First-principles data

With GGA-PBEsol, we obtain for In3Ga3P2As4 (P3m1) a volume of 24.5 Å³ per atom.
With BEEF-vdW, we obtain for Rh$_{3}$Ti$_{2}$Y$_{2}$ (R$\bar{3}$m) a volume of 20.3 Å³ per atom.
With PBEsol+D3(BJ), we obtain for Hg$_{2}$MgS$_{3}$ (Cc) a volume of 23.9 Å³ per atom.
Calculations on Ba2AgAl (R3m) with HSE06 hybrid DFT yield a volume of 43.5 Å³ per atom.